Ra2AmSnO6 (Fm-3m) / DFT-r2SCAN / conduction-band effective mass 1.40 m₀
InCu2F6 (Pnnm) / DFT-r2SCAN / conduction-band effective mass 7.00 m₀
KWCl6 (C2/c) / r2SCAN+U+rVV10 / conduction-band effective mass 2.90 m₀
Cs2NaLuF6 (Fm-3m) / DFT-r2SCAN / conduction-band effective mass 0.46 m₀